Calculated properties

Q: What does RPBE//rev-vdW-DF2 give for CH3CHOH adsorbed on Ru(0001) precovered with 9.8 O per nm² (1.02 nm² cell) (remark: the same calculation in rev-vdW-DF2 missed its lab check on clean surfaces)?
A: The formation energy (against CH4(g), H2O(g) and H2(g)) is 2.85 eV and the change in adsorption energy from the clean surface (positive if weaker) is 0.39 eV.

Q: What does r²SCAN molecular dynamics give for the recoil ejection of Cu from the surface of Cu(100), with half a layer of Cl in fourfold hollows (c(2×2)) (kick along the outward normal to the Cu atom, which has 8 Cu-Cu and 2 Cu-Cl bonds to the surface and lies 1.66 Å below the highest atom, 1.01 nm² cell at 0 K, one trajectory after a recoil of 6.634 eV, the departing fragment being the kicked atoms with any ligands that hung on them, less any that have broken away)?
A: The force pulling the departing fragment back (at 102.3 fs) is 1.75 eV/Å, the force pulling the departing fragment back (at 126.29 fs) is 1.73 eV/Å, the force pulling the departing fragment back (at 155.21 fs) is -2.44 eV/Å and the force pulling the departing fragment back (at 181.21 fs) is 2.26 eV/Å.

Task: estimate the r²SCAN+rVV10//rev-vdW-DF2 result for gaseous TiC10H24N2O4 in the saturated vapor over solid Ti2(dmae)4(C2H4O2)2 (C2H4O2 has SMILES [O-]CC[O-]) (molecular crystal, space group P-1, 1 formula unit per primitive cell) (remark: the same calculation in rev-vdW-DF2 missed its lab check on differences between like compounds; melting and decomposition are ignored).
Answer: mole fraction (at the temperature where the vapor pressure is 1 Torr) 0.98

Task: estimate the HSE06 ΔSCF result for an O atom (bonded to 1 Si at 1.64 Å and 2 Ga at 1.95 to 2.10 Å; 2.1 Å from the defect's centre; 0.6 Å into the amorphous SiO2 from the interface at the metal face (0001) of Al0.25Ga0.75N) at a Ga dangling bond (backed by three N) (charge +1; 0.7 Å into the Al0.25Ga0.75N from the interface at the metal face (0001) of Al0.25Ga0.75N) in a stack of SiO₂/Al₀.₂₅Ga₀.₇₅N (polar faces) (remark: atoms' shifts narrowly missed their lab check; one small model of the interface).
Answer: core-level O 1s binding-energy shift (relative to the mean line inside the amorphous SiO2 without the defect) -0.15 eV

Task: estimate the DD-PBE0 on r²SCAN+rVV10 geometries result for perovskite NaTaO3 ((111) film at 0% biaxial strain, space group P21/c) (remark: not checked against measurements; functionals give different space groups).
Answer: computed band gap 4.48 eV

Q: What does r²SCAN+rVV10 give for Ti:Hf₀.₇₅Zr₀.₂₅O₂ in the non-polar Pbcn phase, 3.12% Ti on cation sites (stress-free, one quasi-random Hf23Zr8TiO64 cell) (remark: not checked against measurements)?
A: The computed band gap (counting any defect levels) is 4.01 eV.

Task: estimate the r²SCAN ΔSCF on r²SCAN+rVV10 geometries result for an F atom (bonded to Mo, and to Zn of the surface) of intact adsorbed MoF6 on hydroxylated w-ZnO(0001) with a bridging OH coverage of 5.6 nm⁻² (coverage 0.92 per nm²) (remark: its lab check passed, but had no case like this; the slab has an unscreened polarization field; partly dissociated, with a bond stretched by over 18%; the slab's own field lowers the top's lines by roughly 0.2 eV against the substrate's; a bond of the surface opens).
Answer: core-level F 1s binding energy (from the vacuum level of the adsorbate-free surface, calibrated to one measured line) 687.22 eV

Task: estimate the LAK on r²SCAN geometries result for a Ga atom (with a share of the trapped electrons; neighbours O at 1.91, 1.92 and 1.93 Å; nearest metal Ga at 2.47 Å; 2.02 Å from the defect) at an O vacancy (charge 0; the missing O was bonded to 2 Ga and 1 Zn; nearest metals Ga at 0.9 Å, Ga at 2.0 Å, Zn at 2.2 Å, Zn at 2.9 Å and Ga at 3.2 Å) in amorphous In-Ga-Zn oxide (In:Ga:Zn = 2:3:1) (remark: such values missed their lab check; a learned potential made the glass; includes a lasting rearrangement of the glass; the sign means little, as η is near 1).
Answer: quadrupole coupling C_Q of ⁷¹Ga -22.7 MHz and field-gradient asymmetry η 0.99

Task: estimate the transition-state theory on PBEsol with r²SCAN+rVV10's prefactor result for an Ag adatom on bare MgO(100) (remark: the same calculation in r2SCAN+rVV10 missed its lab check on barriers).
Answer: rate per path of hopping in the easiest direction (25 °C) 1.9e+09 s⁻¹, rate per path of hopping in the easiest direction (100 °C) 6e+09 s⁻¹ and rate per path of hopping in the easiest direction (250 °C) 2.3e+10 s⁻¹

Q: What does rev-vdW-DF2 give for CH3 adsorbed on Al/Co-terminated CoAl(110) precovered with 14.3 Al per nm² (0.91 nm² cell) (remark: this method missed its lab check on clean surfaces)?
A: The adsorption energy (negative if bound) is -2.70 eV and the change in adsorption energy from the clean surface (positive if weaker) is -0.40 eV.

Q: What does r2SCAN give for an O atom (bonded to 2 In and 2 Zn; 2.57 Å from the defect) at interstitial H (charge -1; as a hydroxyl; nearest metals Zn at 2.5 Å, Zn at 2.6 Å, Zn at 2.6 Å, In at 2.7 Å and In at 2.7 Å) in amorphous InZnO_x (In/Zn = 1/2) (remark: not checked against measurements; a learned potential made the glass; it may ionize in a larger cell; metals trap two of the electrons, and in HSE06 such forms are almost never as stable as charge +1; includes a lasting rearrangement of the glass; without the cell's charged background, about 0.2 eV higher per unit of positive charge; with the core hole its sign may differ)?
A: The initial-state O 1s binding-energy shift (relative to its element's mean in the defect-free film) is 0.30 eV and the initial-state O 1s binding-energy shift (relative to the same atom without the defect) is -0.04 eV.

Q: What does r2SCAN give for a Zn atom (with a share of the trapped electrons; neighbours O at 1.93, 2.00 and 2.01 Å; nearest metal In at 2.52 Å; 1.86 Å from the defect) at an O vacancy (charge 0; the missing O was bonded to 3 In and 1 Zn; nearest metals In at 1.7 Å, Zn at 1.9 Å, In at 2.5 Å, In at 2.6 Å and In at 3.2 Å) in amorphous mixed oxide of indium, gallium and zinc in the atomic proportions 2:1:3 (remark: a learned potential made the glass; includes a lasting rearrangement of the glass)?
A: The gain of s electrons in the atom's sphere (relative to the same atom without the defect) is 0.08.

Q: What does harmonic transition-state theory on RPBE//rev-vdW-DF2 give for Al(CH₂CHCH₂)(C₂H₅)₂* dissociation to Al(C₂H₅)₂* + CH₂CHCH₂* on NiAl(100)-Al?
A: The log10 of the forward rate constant in s⁻¹ (200 °C) is 12.6, the log10 of the forward rate constant in s⁻¹ (300 °C) is 12.7, the log10 of the forward rate constant in s⁻¹ (400 °C) is 12.7, the log10 of the backward rate constant in s⁻¹ (300 °C, per site at unit coverages) is 3.7 and the log10 of the reaction probability per collision from the gas (300 °C) is 0.0.

Q: What does LAK on r²SCAN geometries give for SiGe (F-43m) with Se on 6.25% of the Si sites (1.5×10²¹ cm⁻³) (ordered alloy, periodic array of neutral dopants, at the undoped r2SCAN lattice, site symmetry -43m, no spin-orbit coupling) (remark: not checked against measurements; its carriers are neither clearly free nor bound; the conduction band edge is ill-defined)?
A: The shift on doping of the lowest level into which the conduction band edge splits is -0.385 eV, the spectral weight of the lowest level into which the conduction band edge splits is 50 %, the shift on doping of the second-lowest level into which the conduction band edge splits is 0.149 eV and the spectral weight of the second-lowest level into which the conduction band edge splits is 44 %.

Q: What does HSE06 give for O interstitial near the amorphous HfO₂/amorphous InGa₃Zn₂O₈ interface (6.3 Å into the amorphous InGa3Zn2O8 from interface 1, bonded to 1 Ga + 1 O at charge +1, bonded to 1 Ga + 1 In + 2 Zn at charge -2) (remark: one site in one model; one charge is only metastable; the glass itself may hold the carrier; includes a wider rearrangement of the stack; the defect moves or rebonds away from this site; not converged with the cell's size; its depth differs with its charge; this method missed its lab check)?
A: The transition level above valence band of amorphous InGa3Zn2O8 (0/-1) is 2.90 eV, the transition level below conduction band of amorphous InGa3Zn2O8 (0/-1) is -0.04 eV, the transition level above valence band of amorphous HfO2 (0/-1) is 2.53 eV and the transition level below conduction band of amorphous HfO2 (0/-1) is 3.03 eV.

Q: What does r²SCAN on r²SCAN+rVV10 geometries give for a free-standing La₂O₃ (101̄0) thin film of 5 cation layers (hexagonal, P-3m1) (indexed on a 3.9 × 3.9 × 6.1 Å cell, bare) (remark: not checked against measurements)?
A: The surface energy (mean of both faces) is 1.44 J/m2, the energy relative to the bulk hexagonal (P-3m1) phase is 428.3 meV per cation and the magnitude of the difference between its faces' vacuum levels is 0.03 eV.

Q: What does r2SCAN give for a C atom occupying an O lattice site next to a C atom occupying an O lattice site in m-zirconium oxide (charge 0, on the O site with 4 Zr at 2.15 to 2.27 Å and the O site with 3 Zr at 2.05 to 2.16 Å)?
A: The Bader charge of Zr (mean over 2 atoms 3.1 Å from the defect's centre) is 2.61 e, the Bader charge of O (one atom 3.2 Å from the defect's centre) is -1.30 e, the Bader charge of O (mean over 2 atoms 3.3 Å from the defect's centre) is -1.33 e, the Bader charge of O (one atom 3.4 Å from the defect's centre) is -1.31 e, the Bader charge of O (one atom 3.5 Å from the defect's centre) is -1.29 e and the Bader charge of O (one atom 4.1 Å from the defect's centre) is -1.36 e.

Q: What does ωB97X-D3(BJ) give for gaseous LaPhCl2⁺ (doublet, rearranged, cation of: dichloro(phenyl)lanthanum)?
A: The Hirshfeld charge on the La atom is 0.93 e, the Hirshfeld charge on each Cl atom is -0.26 e, the Hirshfeld spin population on the La atom is 0.02 and the Hirshfeld spin population on each Cl atom is 0.00.

Task: estimate the DD-RSH-CAM result for a Br atom occupying an As lattice site in CuAu-ordered Ga₀.₅Al₀.₅As (an ordered alloy).
Answer: distance from the Br atom to its nearest neighbour, Al (charge +2) 2.62 Å, displacement of the Br atom from the lattice site (charge +2) 0.08 Å, distance from the Br atom to its nearest neighbour, Al (charge +1) 2.56 Å, displacement of the Br atom from the lattice site (charge +1) 0.10 Å, distance from the Br atom to its nearest neighbour, Al (charge 0) 2.55 Å and displacement of the Br atom from the lattice site (charge 0) 0.10 Å

Task: estimate the DD-r²SCAN result for an Y atom occupying a Ge lattice site in rutile germanium oxide (net spin 2 μB at charge +1 and 1 μB at charge 0) (remark: such values missed their lab check).
Answer: effective phonon energy (charge +1, along the +1/0 configuration coordinate) 35 meV, relaxation energy (charge 0, from the geometry of charge +1) 1.50 eV, Huang Rhys factor (charge 0, from the geometry of charge +1) 33, effective phonon energy (charge 0, along the +1/0 configuration coordinate) 39 meV and emission width at 0 K (electron capture at charge +1) 0.63 eV

Q: What does HSE06 give for a Nb atom occupying a Sn lattice site next to a Ga atom occupying a Sn lattice site in tetragonal rutile stannic oxide (charge +1, spin 1/2, about Cs symmetry, nucleus: Nb with 6 O at 1.86 to 2.09 Å, part of the defect, 4.81 Å from the atom with the most spin)?
A: The net spin on the atom (in its Voronoi cell) is 0.000 electrons.

Q: What does r²SCAN ΔSCF on r²SCAN+rVV10 geometries give for a B atom (in B2H6; bonded to 4 H, and to Hf of the surface) of reacted B2H6 (rearranged) on fluorinated monoclinic HfO2(001), with 7.6 bridging F per nm² (coverage 0.95 per nm²) (remark: its lab check passed, but had no case like this; one of several forms of this termination; the surface is metastable, as it has a lower form; other products may be lower)?
A: The core-level B 1s binding energy (from the vacuum level of the adsorbate-free surface, calibrated to one measured line) is 194.06 eV.

Task: estimate the DD-r²SCAN result for a missing Ga atom next to a Mg atom occupying a Ga lattice site in gallium(III) nitride (net spin 1 μB at charge +1 and 0 μB at charge 0) (remark: the carrier changes its orbital on the way; such barriers missed their lab check, and real ones can be far lower).
Answer: classical capture barrier from the configuration-coordinate curves (electron capture at charge +1) 0.98 eV, Marcus capture barrier (electron capture at charge +1) 1.08 eV and Marcus capture barrier (hole capture at charge 0) 0.19 eV

Q: What does HSE06 ΔSCF give for an O atom (bonded to 2 Si at 1.62 to 1.63 Å with an angle of 132°; 2.6 Å from the defect's centre; 2.2 Å into the amorphous SiO2 from the SiO2/HfO2 interface nearest the channel's upper face) at an O vacancy (charge 0; 1.0 Å into the amorphous SiO2 from the SiO2/HfO2 interface nearest the channel's upper face) in a stack of HfO₂/SiO₂ on a (110)-oriented silicon substrate (remark: atoms' shifts narrowly missed their lab check; one small model of the interface)?
A: The core-level O 1s binding-energy shift (relative to the mean line inside the amorphous SiO2 on the channel's upper face without the defect) is -0.11 eV.